Within r2SCAN molecular dynamics, the recoil ejection of Cl from the surface of Mo(110), with half a layer of O in threefold hollows (2×1), then modified (added Cl: 7.2 per nm²) (kick along the outward normal to the Cl atom, which has 3 Cl-Mo bonds to the surface and is outermost, 1.12 nm² cell at 0 K, one trajectory after a recoil of 3.317 eV) (remark: the fragment may still share charge with the slab where its flight was stopped) is found to have a site-projected magnetic moment of the Cl (atomic spheres) at 13.99 fs of 0.00 Bohr magnetons, a site-projected magnetic moment of the Cl (atomic spheres) at 26.3 fs of 0.00 Bohr magnetons, a site-projected magnetic moment of the Cl (atomic spheres) at 43.5 fs of 0.00 Bohr magnetons, a site-projected magnetic moment of the Cl (atomic spheres) at 64.5 fs of 0.00 Bohr magnetons and a site-projected magnetic moment of the Cl (atomic spheres) at 85.5 fs of 0.33 Bohr magnetons.
Within r2SCAN molecular dynamics, the recoil ejection of Cl from the surface of OH-bearing amorphous Al2O3 in reconstructed form, with HCl added at 3.6 per nm² (kick along the outward normal to the Cl atom, which has no covalent bonds to the surface and is outermost, 1.11 nm² cell at 0 K, one trajectory after a recoil of 6.957 eV) (remark: a learned potential made the glass) is found to have a site-projected magnetic moment of the Cl (atomic spheres) at 8.68 fs of 0.00 Bohr magnetons, a site-projected magnetic moment of the Cl (atomic spheres) at 17.68 fs of 0.00 Bohr magnetons, a site-projected magnetic moment of the Cl (atomic spheres) at 26.68 fs of 0.00 Bohr magnetons, a site-projected magnetic moment of the Cl (atomic spheres) at 35.68 fs of 0.00 Bohr magnetons, a site-projected magnetic moment of the Cl (atomic spheres) at 46.18 fs of 0.00 Bohr magnetons and a site-projected magnetic moment of the Cl (atomic spheres) at 56.68 fs of 0.00 Bohr magnetons.